First-principles data

IrRh2In4 in R-3m, (10-11) surface, 11.5 Å film; HSE06 hybrid DFT; N(E) within ~0.2 eV of EF: 0.472 states/eV per atom
MgZrSb, (100) film, about 11 Å thick (on the ordered crystal's own axes), with In for the outermost Mg; r2SCAN meta-GGA; calculated bandgap: 0.00 eV